Simulation summary

| compound | space group | functional | E_form [eV per atom] |
|---|---|---|---|
| cubic Hf5SnN8 | F-43m, cubic | r2SCAN meta-GGA | -1.54 |
| In8P7As | Fmm2 | r2SCAN meta-GGA | -0.37 |